Computed values

- 2H-WS2 (space group P63/mmc) with Sb replacing 2.08% of the S atoms (7.7×10²⁰ cm⁻³), bulk layered material, dopants in the neutral charge state, periodically repeated, pristine-host r2SCAN+rVV10 cell parameters, 3m point symmetry at the dopant site: r2SCAN+rVV10 (remark: not checked against measurements) mean nearest-neighbor distance of Sb 2.730 Å, displacement of Sb from the lattice site 0.40 Å, mean nearest-neighbor distance of the replaced atom in the undoped host 2.409 Å